DFT results

Compound	Case	Theory	Remark	Standard reduction potential vs SHE [V]
electrode reaction [Sb(OH)₆]⁻ + 2 H⁺ + 2 e⁻ = [Sb(OH)₄]⁻ + 2 H₂O in water	-	LC-ωPBE-D3(BJ)/SMD//B3LYP-D4 with no outer waters	the same calculation in ωB97M-V/SMD missed its lab check; the method's mean absolute error on like measurements is 0.44 V	0.27
aqueous half-reaction [Co(OH)4(H2O)2]⁻ + H⁺ + e⁻ ⇌ [Co(OH)3(H2O)2]⁻ + H2O	-	r2SCAN-D4/SMD//B3LYP-D4 with 12 explicit outer waters	the method's mean absolute error on like measurements is 0.30 V	0.66
aqueous half-reaction [Fe(H3SiO4)(H2O)5]²⁺ + e⁻ ⇌ [Fe(H3SiO4)(H2O)5]⁺	ligand, in any protonation state: silicate	PBE0-D3(BJ)/SMD//B3LYP-D4 with no outer waters and a literature proton hydration energy	the same calculation in ωB97M-V/SMD missed its lab check; the method's mean absolute error on like measurements is 0.38 V	0.91
the aqueous half-reaction [Fe(CN)5(H2O)]²⁻ + e⁻ ⇌ [Fe(CN)5(H2O)]³⁻	ligand, in any protonation state: cyanide	LC-ωPBE-D3(BJ)/SMD//B3LYP-D4 with no outer waters and a literature proton hydration energy	the same calculation in ωB97M-V/SMD missed its lab check; the method's mean absolute error on like measurements is 0.44 V; a species may have a lower form	-0.04
aqueous half-reaction [MoO2F2(OH)(H2O)]⁻ + H⁺ + e⁻ ⇌ [MoOF2(OH)2]⁻ + H2O	-	PBE0-D3(BJ)/SMD//B3LYP-D4 with 12 explicit outer waters	the method's mean absolute error on like measurements is 0.19 V	0.38
1e⁻/1H⁺ reduction of [Co(OH)₂(H₂O)₄]⁺(aq) to [Co(OH)(H₂O)₅]⁺(aq)	-	ωB97M-V/C-PCM//B3LYP-D4 with no outer waters	the same calculation in ωB97M-V/SMD missed its lab check	1.96
aqueous half-reaction [MoOF4(OH)]²⁻ + H⁺ + e⁻ ⇌ [MoF4(OH)2]²⁻	-	ωB97M-V/SMD//B3LYP-D4 with no outer waters	this method missed its lab check; the method's mean absolute error on like measurements is 0.49 V	-0.21
aqueous half-reaction [CrCl2(H2O)4]⁺ + e⁻ ⇌ [CrCl2(H2O)3] + H2O	-	ωB97M-V/SMD//B3LYP-D4 with 12 explicit outer waters	the method's mean absolute error on like measurements is 0.19 V	-0.35
aqueous half-reaction [WO4]²⁻ + 2 H2O + H⁺ + e⁻ ⇌ [WO(OH)5]²⁻	-	ωB97M-V/C-PCM//B3LYP-D4 with no outer waters	the same calculation in ωB97M-V/SMD missed its lab check	-1.00
2-electron reduction of [Pd(OH)₃(H₂O)₃]⁺ to [Pd(OH)₃(H₂O)]⁻ and 2 H₂O in aqueous solution	-	ωB97M-V/SMD//B3LYP-D4 with no outer waters and a literature proton hydration energy	this method missed its lab check; the method's mean absolute error on like measurements is 0.49 V	1.36
the aqueous half-reaction [MnCl4(H2O)2]⁻ + e⁻ ⇌ [MnCl4]²⁻ + 2 H2O	-	PBE0-D3(BJ)/SMD//B3LYP-D4 with 12 explicit outer waters	the method's mean absolute error on like measurements is 0.19 V	1.44
one-electron reduction of [Ni(OH)₂(H₂O)₄]⁺ to [Ni(OH)₂(H₂O)₄] in aqueous solution	-	ωB97M-V/C-PCM//B3LYP-D4 with no outer waters and a literature proton hydration energy	the same calculation in ωB97M-V/SMD missed its lab check	1.61
aqueous half-reaction [Ir(NH3)2(H2O)4]⁴⁺ + e⁻ ⇌ [Ir(NH3)2(H2O)4]³⁺	-	ωB97M-V/SMD//B3LYP-D4 with no outer waters and a literature proton hydration energy	this method missed its lab check; the method's mean absolute error on like measurements is 0.49 V	3.29
the aqueous half-reaction [Cu(OH)(H2O)5]⁺ + H⁺ + e⁻ ⇌ [Cu(H2O)4]⁺ + 2 H2O	-	r2SCAN-D4/SMD//B3LYP-D4 with 12 explicit outer waters	the method's mean absolute error on like measurements is 0.30 V	0.18
the aqueous half-reaction [Fe(OH)3(H2O)3] + H⁺ + e⁻ ⇌ [Fe(OH)2(H2O)3] + H2O	-	r2SCAN-D4/SMD//B3LYP-D4 with no outer waters	the same calculation in ωB97M-V/SMD missed its lab check; the method's mean absolute error on like measurements is 0.26 V	0.06
the aqueous half-reaction [RuOF4(H2O)] + 2 H⁺ + 2 e⁻ ⇌ [RuF4(H2O)2]	-	ωB97M-V/SMD//B3LYP-D4 with no outer waters	this method missed its lab check; the method's mean absolute error on like measurements is 0.49 V	2.03
aqueous half-reaction [MoF3(OH)2(H2O)]⁻ + H⁺ + e⁻ ⇌ [MoF3(OH)(H2O)2]⁻	-	LC-ωPBE-D3(BJ)/SMD//B3LYP-D4 with no outer waters	the same calculation in ωB97M-V/SMD missed its lab check; the method's mean absolute error on like measurements is 0.44 V	-0.31
aqueous half-reaction [AsO3(OH)]²⁻ + 2 H⁺ + 2 e⁻ ⇌ [AsO2(OH)]²⁻ + H2O	-	PBE0-D3(BJ)/SMD//B3LYP-D4 with no outer waters	the same calculation in ωB97M-V/SMD missed its lab check; the method's mean absolute error on like measurements is 0.38 V	0.04
aqueous half-reaction [SnF(H2O)5]³⁺ + 2 e⁻ ⇌ [SnF(H2O)3]⁺ + 2 H2O	-	ωB97M-V/SMD//B3LYP-D4 with 12 explicit outer waters plus a DLPNO-CCSD(T) correction found without them	the method's mean absolute error on like measurements is 0.09 V	0.25
aqueous half-reaction [MoOF(OH)3]⁻ + H2O + e⁻ ⇌ [MoF(OH)5]²⁻	-	PBE0-D3(BJ)/SMD//B3LYP-D4 with 12 explicit outer waters	the method's mean absolute error on like measurements is 0.19 V	-0.85
aqueous half-reaction [Ru(C4H4O6)(H2O)4]⁺ + e⁻ ⇌ [Ru(C4H4O6)(H2O)3] + H2O	ligand, in any protonation state: L-tartrate	PBE0-D3(BJ)/SMD//B3LYP-D4 with no outer waters and a literature proton hydration energy	the same calculation in ωB97M-V/SMD missed its lab check; the method's mean absolute error on like measurements is 0.38 V	0.01
aqueous half-reaction [Ru(OH)(H2O)5]²⁺ + e⁻ ⇌ [Ru(OH)(H2O)5]⁺	-	r2SCAN-D4/SMD//B3LYP-D4 with no outer waters and a literature proton hydration energy	the same calculation in ωB97M-V/SMD missed its lab check; the method's mean absolute error on like measurements is 0.26 V	-0.47
aqueous half-reaction [MoOF5]⁻ + H⁺ + e⁻ ⇌ [MoF5(OH)]⁻	-	PBE0-D3(BJ)/SMD//B3LYP-D4 with no outer waters	the same calculation in ωB97M-V/SMD missed its lab check; the method's mean absolute error on like measurements is 0.38 V	0.15
aqueous half-reaction [Pd(OH)4(H2O)2] + 2 H⁺ + 2 e⁻ ⇌ [Pd(OH)2(H2O)2] + 2 H2O	-	ωB97M-V/SMD//B3LYP-D4 with 12 explicit outer waters	the method's mean absolute error on like measurements is 0.19 V	1.59
aqueous half-reaction [MoO2F2(H2O)2] + e⁻ ⇌ [MoOF2(OH)2]⁻ + H2O	-	r2SCAN-D4/SMD//B3LYP-D4 with no outer waters and a literature proton hydration energy	the same calculation in ωB97M-V/SMD missed its lab check; the method's mean absolute error on like measurements is 0.26 V	-0.22
aqueous half-reaction [Cu(CO3)(H2O)4] + e⁻ ⇌ [Cu(CO3)(H2O)]⁻ + 3 H2O	ligand, in any protonation state: carbonate	r2SCAN-D4/SMD//B3LYP-D4 with 12 explicit outer waters	the method's mean absolute error on like measurements is 0.30 V	-0.28
aqueous half-reaction [NiCl3(H2O)3] + e⁻ ⇌ [NiCl3(H2O)3]⁻	-	r2SCAN-D4/SMD//B3LYP-D4 with 12 explicit outer waters	the method's mean absolute error on like measurements is 0.30 V; spin-contaminated	1.72
aqueous half-reaction [Ce(OH)4(H2O)2] + H⁺ + e⁻ ⇌ [Ce(OH)3(H2O)3]	-	r2SCAN-D4/SMD//B3LYP-D4 with no outer waters	the same calculation in ωB97M-V/SMD missed its lab check; the method's mean absolute error on like measurements is 0.26 V; Ce's f orbital was held fixed, which can move it by several kJ/mol	-0.04
aqueous half-reaction [MoO2F2(OH)]⁻ + H⁺ + e⁻ ⇌ [MoOF2(OH)2]⁻	-	PBE0-D3(BJ)/SMD//B3LYP-D4 with no outer waters	the same calculation in ωB97M-V/SMD missed its lab check; the method's mean absolute error on like measurements is 0.38 V	0.21
electrode reaction [SbF(OH)₅]⁻ + 2 H⁺ + 2 e⁻ = [SbF(OH)₃]⁻ + 2 H₂O in water	-	r2SCAN-D4/SMD//B3LYP-D4 with 12 explicit outer waters	the method's mean absolute error on like measurements is 0.30 V	0.38
aqueous half-reaction [RuOF3(OH)(H2O)] + 2 H⁺ + 2 e⁻ ⇌ [RuF3(OH)(H2O)2]	-	r2SCAN-D4/SMD//B3LYP-D4 with no outer waters	the same calculation in ωB97M-V/SMD missed its lab check; the method's mean absolute error on like measurements is 0.26 V	1.23
aqueous half-reaction [MoF(OH)4(H2O)]⁻ + H⁺ + e⁻ ⇌ [MoF(OH)3(H2O)2]⁻	-	PBE0-D3(BJ)/SMD//B3LYP-D4 with 12 explicit outer waters	the method's mean absolute error on like measurements is 0.19 V	-0.04